DFT results

Task: estimate the r2SCAN+rVV10 result for 1T-HfS<sub>2</sub> in P-3m1, #164 (nonmagnetic calculation).
Answer: density 6.02 g/cm³ and cohesive energy 6.10 eV/atom
In the lab, HfS2 (hexagonal, P-3m1) shows a density of 6.03 g/cm³ (theoretical density).